Computed values

| formula | symmetry | case | method | remark | formation energy E<sub>f</sub> [eV] |
|---|---|---|---|---|---|
| CdHg4S2Se3 | Imm2 | neutral Hg interstitial, 30-atom cell, from the pure elements | r2SCAN+rVV10 | doubtful: it includes the strain energy of another functional's geometry | 1.59 |
| tetragonal Al<sub>5</sub>Mn<sub>2</sub>V | #139 | neutral Al-site vacancy (next to 8 Al and 4 V), 32-atom supercell, referenced to the pure elements | MACE-MPA-0 (machine-learned potential) | - | 1.49 |